Calculated properties

Mn₆IrPt (space group P6̄m2) / PW91 / mean atomic volume 11.8 Å3/atom
cubic perovskite cadmium zirconate, fixed CaZrO₃ cell / LAK / average DOS within approximately ±0.2 eV of the Fermi level 0.195 states/eV per atom
YSc₂Ga₂N₅ (space group Imm2) / PET-OMAD-S+D3(BJ) (machine-learned potential) / mean atomic volume 11.0 Å3/atom
LaLuO₂S (space group P3m1), +1.5% (0001) biaxial strain / SevenNet-l3i5 (machine-learned potential) / frequency of the lowest Γ-point optical mode (negative values denote imaginary frequencies) 42.49 cm-1